First-principles data

| Formula | Symmetry | System | Theory | Remark | Mean electron effective mass [m_e] |
|---|---|---|---|---|---|
| tetragonal ordered Hf₀.₅Ti₀.₅O₂ | P-4m2 | - | PBEsol | doubtful | 1.02 |
| monoclinic TeBr₃ | Cm | - | TASK | doubtful | 2.00 |
| monoclinic ordered In₀.₁Ga₀.₁Al₀.₈As₀.₄P₀.₆ | Pm | - | WC | doubtful | 0.34 |
| monoclinic Lu₂C₃N₆ | C2/m | - | AM05 | - | 0.76 |
| trigonal ordered Cd₀.₃₇₅Hg₀.₂₅Zn₀.₃₇₅S | P3m1 | -1.5% [0001] uniaxial strain | r2SCAN | - | 0.14 |
| monoclinic C₆H₈Cl₂N₂Pd | P2/c | (010)-plane biaxial strain: -1% | rVV10 | - | 1.63 |
| tetragonal Li₂BeSnSe₄ | I-4 | - | r2SCAN | doubtful | 0.37 |
| 2H-ScCuO₂ | P6₃/mmc | +0.75% [0001] uniaxial strain | GLLB-SC | - | 0.74 |
| cubic Ba₃TiO₅ | P-43m | - | OFR2 | - | 0.44 |
| trigonal Hf₄SnS₉Se | P3m1 | - | SCAN | - | 0.56 |
| orthorhombic ordered Cs₀.₂₅Rb₀.₂₅Li₀.₅Br | Imm2 | under +3.6% shear between [100] and [010] | r2SCAN | - | 0.39 |
| hexachlorobenzene (C₆Cl₆) | - | - | rev-vdW-DF2 | doubtful: the pseudopotential, basis or grid may have caused an error | 2.82 |
| C4H9N7 | P21/m | at 8 GPa | HSE06+D3(BJ) | doubtful | 3.53 |
| monoclinic Al₂Ga₃N₃As₂ | C2 | (001)-plane biaxial strain: +3% | PBEsol | - | 0.10 |
| cubic KMnCl₃ | - | (111)-plane biaxial strain: -1% | PBEsol | doubtful | 2.52 |
| Hf2TiSiC4 | P3m1 | P3m1 order with 30% unlike pairs | GLLB-SC | - | 0.80 |